Computed values

Compound  Space group  System  Theory  Remark  Highest phonon wavenumber at q = 0 (without LO–TO splitting) [cm⁻¹]
CaGe2O5  P-1  +1% biaxial strain in the (100) plane  HSE06  without LO-TO splitting  870
calcium lanthanum niobium oxide Ca₂LaNbO₆  I4/m  -  PBEsol  without LO-TO splitting  797
V-Ag-Au compound V₁₀AgAu  C2/m  -  MACE-MPA-0 (machine-learned potential)  without LO-TO splitting  247
sodium silver bromide NaAg₄Br₅  I4/mmm  -  PET-OMat-S (machine-learned potential)  without LO-TO splitting  154
Mg-Rh-Pd-Au compound Mg₄RhPd₂Au  R3̄m  -  r2SCAN  without LO-TO splitting  300
Pt-Ag compound PtAg₃  P6₃/mmc  -  PBEsol  without LO-TO splitting  191
Ni2PdIn  P4/mmm  -  r2SCAN  without LO-TO splitting  239
Ga₄SiGe₃P₄  Cm  -  PET-MAD-S 1.6 (machine-learned potential)  without LO-TO splitting  401
InGeSb  P6₃mc  -  PBEsol  without LO-TO splitting  170
rubidium sodium cadmium fluoride RbNaCdF₆  P312  under +4.5% shear between [112̄0] and [0001]  PBEsol  without LO-TO splitting  448
Ba-Sr-Ag-Bi compound BaSrAgBi  F4̄3m  (111)-plane biaxial strain: +3%  PET-OMAD-S (machine-learned potential)  without LO-TO splitting  100
YCoZnAl2  I4mm  -  MACE-MPA-0 (machine-learned potential)  doubtful: it relaxed to a cell whose proportions differ from the given one's by over 8%; without LO-TO splitting  298